{"compound": "Ba2CaZn3O3S3", "space_group": "R3", "system": "-4.5% biaxial strain in the (0001) plane", "method": "optB88-vdW", "theoretical band-gap energy [eV]": 2.73}
{"compound": "In4NAs3", "space_group": "P3m1", "method": "PBEsol", "theoretical band-gap energy [eV]": 0.00}
{"compound": "LiNa3B2F10", "space_group": "C2/m, #12", "method": "HSE06", "theoretical band-gap energy [eV]": 9.07}
{"compound": "GaN", "space_group": "R3m", "system": "on the lattice of AlN", "method": "PBEsol", "theoretical band-gap energy [eV]": 2.29, "experiment": "unstrained GaN (adamantine): band gap = 3.4 eV (300 K)"}
{"compound": "Sn5Se4Te", "space_group": "I4/mmm, #139", "method": "r2SCAN", "theoretical band-gap energy [eV]": 0.00, "experiment": "SnSe0.8Te0.2 (alloy, Pnma): optical gap = 0.6 eV (298 K, Te content approximately 20%, near solubility limit)"}
{"compound": "Ti2Rh4Ni2B (titanium rhodium nickel boride)", "space_group": "I4/mmm, #139", "method": "LDA", "theoretical band-gap energy [eV]": 0.00}
{"compound": "CaZn4O5", "space_group": "C2/m", "method": "r2SCAN+D3(BJ)", "theoretical band-gap energy [eV]": 2.07}
{"compound": "NbReMo2Se8 (niobium rhenium molybdenum selenide)", "space_group": "Pmm2, #25", "system": "ε_biax = +1.5% in the (010) plane", "method": "rev-vdW-DF2", "theoretical band-gap energy [eV]": 0.00}
{"compound": "CsMg4PAs2", "space_group": "P4/mmm", "system": "at 3 GPa", "method": "HSE06", "theoretical band-gap energy [eV]": 1.71}
{"compound": "Y3SbSe2", "space_group": "Immm, #71", "system": "keeping the Y3SbTe2 lattice", "method": "PBEsol", "theoretical band-gap energy [eV]": 0.00}
{"compound": "HfGe3O8", "space_group": "Pm, #6", "method": "r2SCAN50", "theoretical band-gap energy [eV]": 8.38}
{"compound": "pyrochlore Ti2Lu2O7", "space_group": "Fd-3m, #227", "system": "P = 3 GPa", "method": "TASK", "theoretical band-gap energy [eV]": 3.55}